Calculated properties

When Hᵢ in monoclinic Hg₂ZnTe₃ (#9) is calculated with r2SCAN+rVV10, against HSE06's band edges, the E_f(H_i⁺) at the VBM referenced to H₂(g) is 1.10 eV.